| compound | space group | case | method | remark | result |
|---|---|---|---|---|---|
| WSi2 | I4/mmm | cleavage on the (111) plane, C11b structure, cut between atomic planes 0.37 Å apart, with Si outermost on both sides | r²SCAN | - | traction (at a rigid opening of 0.15 Å) 22.0 GPa; traction (at a rigid opening of 0.3 Å) 34.2 GPa; traction (at a rigid opening of 0.45 Å) 39.9 GPa; traction (at a rigid opening of 0.6 Å) 41.3 GPa; traction (at a rigid opening of 0.8 Å) 38.9 GPa; traction (at a rigid opening of 1.05 Å) 32.6 GPa |
| hydroxylated α-Al2O3(0001), with 15.3 bridging OH per nm² | - | reaction O-H* + O-Al(iBu)2* → (O)2Al(iBu)* + isobutane (later ligand exchange; following O-H* + Al(iBu)3 → O-Al(iBu)2* + isobutane; the grafted Al is bonded to one O and one OH of the surface), 1.37 nm² cell | RPBE//r2SCAN+rVV10 | r2SCAN+rVV10 missed its lab check on barriers | activation barrier 0.74 eV; reverse barrier (from the adsorbed products) 1.34 eV |
| amorphous In-Zn mixed oxide with a molar In-to-Zn ratio of 1:2 | - | Zn atom (bonded to 4 O; 3.22 Å from the defect) at an O vacancy with one H 3.9 Å away (charge -1; as H on metal; the missing O was bonded to 1 In and 3 Zn; the metals nearest to the vacant site are In at 1.7 Å, Zn at 1.8 Å, In at 2.4 Å, In at 2.5 Å and Zn at 3.2 Å) | LAK on r2SCAN geometries | such values missed their lab check; a learned potential made the glass; it may ionize in a larger cell; metals trap two of the electrons, and in HSE06 such forms are almost never as stable as charge +1; includes a lasting rearrangement of the glass | quadrupole coupling C_Q of ⁶⁷Zn 17.6 MHz |
| amorphous In-Zn mixed oxide with a molar In-to-Zn ratio of 5:1 | - | In atom (bonded to 5 O; 3.41 Å from the defect) at interstitial H (charge -1; as a hydroxyl; nearest metals Zn at 2.4 Å, Zn at 2.4 Å, Zn at 2.5 Å, In at 2.5 Å and In at 3.1 Å) | HSE06 on r2SCAN geometries | such values missed their lab check, which had only other elements; a learned potential made the glass; metals trap two of the electrons, and in HSE06 such forms are almost never as stable as charge +1; includes a lasting rearrangement of the glass | quadrupole coupling C_Q of ¹¹⁵In -250 MHz |
| reactant complex of the gas-phase reaction Hf(CH3O)(MeCp)2(CH3) + Si(O)(OSiH3)2 → Hf(OSi(OSiH3)2(cyclo[C(CH3)CHCHCHCH]))(CH3O)(MeCp)(CH3) | - | singlet; second reactant: a molecular model of a silanone, which is an Si=O; surface modeled: silica | ωB97M-V//ωB97X-D3(BJ) | not checked against measurements | enthalpy at 298 K relative to the separated reactants -35.0 kJ/mol |
| the product complex of the gas-phase abstraction RuCl2(CO)3 + SiCl3 → RuCl(CO)3 + SiCl4 | - | doublet | PBE0-D3(BJ)//ωB97X-D3(BJ) | not checked against measurements | enthalpy at 298 K relative to the separated reactants -179.3 kJ/mol |
| tetragonal (P42/nmc) HfO2 with Al on 12.5% of the cation sites and Mo on 6.25% of the cation sites | - | stress-free, one quasi-random Hf26Al4Mo2O64 cell | r2SCAN+rVV10 | the tetragonal cell is distorted, and is tetragonal only on average | mean Bader charge of Al 2.59 e; mean Bader charge of Hf 2.73 e; mean Bader charge of Mo 2.84 e; mean Bader charge of O -1.36 e |
| Ge substituting for the Ga of a Ga dangling bond with three N back-bonds near the interface of SiO2 on the polar faces of Al0.25Ga0.75N | - | 0.6 Å from interface 1 on the Al0.25Ga0.75N side, metal-face Al0.25Ga0.75N(0001) in contact with SiO2 | TASK | one site in one model; a metastable level in HSE06; includes a wider rearrangement of the stack; the carrier is trapped on other atoms nearby; the same calculation in HSE06 missed its lab check | transition level above valence band of Al0.25Ga0.75N (0/-1) 3.48 eV |